Simulation summary

[r2SCAN+rVV10] Cl adatom on the Se side of free-standing monolayer Janus 2H-WSSe: equilibrium charge state at midgap = -1 e
[r2SCAN+rVV10] Ta on W's site in free-standing monolayer WSe2 (2H) under 4% biaxial tension: equilibrium charge state at midgap = -1 e
[HSE06 hybrid DFT] Mn atom occupying the B lattice site of a freestanding h-BN single layer: equilibrium charge state at midgap = 0.00 e, largest stable q (signed) = 1 e, lowest thermodynamically stable charge state = -1 e
[HSE06 hybrid DFT] substitutional phosphorus on the sulfur sublattice of a suspended 2H-WS2 monolayer at 2% compressive biaxial strain: equilibrium charge state at midgap = -1 e, largest stable q (signed) = 0.00 e, lowest thermodynamically stable charge state = -1 e
[HSE06 hybrid DFT] isolated Cr adatom on an unsupported 1T-HfS2 monolayer: equilibrium charge state at midgap = 1 e, largest stable q (signed) = 2 e, lowest thermodynamically stable charge state = 0.00 e
[dielectric-dependent range-separated hybrid r2SCAN] selenium-for-sulfur substitution paired with a neighbouring sulfur vacancy within the same sulfur sublayer of free-standing 1L 2H-MoS2 (remark: a charge is only barely stable): equilibrium charge state at midgap = 0.00 e, largest stable q (signed) = 1 e, lowest thermodynamically stable charge state = -1 e